| crystal | space group | system | method | remark | result |
|---|---|---|---|---|---|
| Cs2MgSnTe4 (100) surface | I-42m, No. 121 | 9.0 Å thick film | TASK | - | electron affinity 3.30 eV |
| Hf3SnSe6Te2 | - | Br_Te center (next to 3 Hf) in a sheet, on 1 of 6 sublattice sites | r2SCAN meta-GGA | - | lattice constant a 3.833 Å; lattice constant b 13.52 Å; height between the outermost atoms 3.455 Å; mean distance from the doped site to its 3 nearest neighbours 2.850 Å; change in area per atom 0.541 % |
| KTlTe2 | I4/mcm | Sb substituting for Te, 1 in 16 | PBEsol+D3(BJ) | doubtful: it includes the strain energy of another functional's geometry | substitution energy 1.38 eV |
| Ca2AuO2Br | R-3m, No. 166 | H_i^× center, calculated in a cell of 24 atoms | DFT (PBEsol) | doubtful | net spin moment of the cell 0.333 μB; largest spin moment on one atom 0.052 μB |
| MnPd2Ga | I4/mmm, No. 139 | Pd_Mn^× center, pure-element reservoirs, 32-atom supercell | DFT (PBEsol) | - | formation energy -0.29 eV |
| BaRuPtO6 | P312, No. 149 | - | MACE-MPA-0 (machine-learned potential) | - | shear modulus (Hill average) 30.48 GPa; Young's modulus (Hill average) 81.72 GPa; elastic constant C11 160.3 GPa; elastic constant C12 88.72 GPa; elastic constant C13 50.80 GPa; elastic constant C33 103.5 GPa |
| LaYRu2Pb2Si2 | P-1, No. 2 | - | SG4 | doubtful: it includes the strain energy of another functional's geometry | energy of mixing from LaRuPbSi and YRuPbSi in the P21/m structure 6.168 meV/atom |
| SrAuSi | P3m1, No. 156 | V_Au^× center, pure-element reservoirs, 54-atom supercell | PET-OMat-S (machine-learned potential) | - | formation energy 2.15 eV |
| RuNiGeSi | P2_1, No. 4 | - | r2SCAN meta-GGA | - | density of states within about 0.2 eV of the Fermi level 0.198 states/eV per atom |
| Ac2VAlO6 | Fm-3m, No. 225 | Pb_Al center, on 1 of 4 sublattice sites | r²SCAN+rVV10 | doubtful: it includes the strain energy of another functional's geometry | substitution energy 9.67 eV |
| Zn2Y3InGe2N8 | C2, No. 5 | - | TPSSh | - | median energy of the optical transitions 6.484 eV |
| Hf2Pt | Fd-3m, No. 227 | Zr_Hf center (14-fold site), on 1 of 16 sublattice sites | BLYP | doubtful: it includes the strain energy of another functional's geometry | substitution energy 0.03 eV |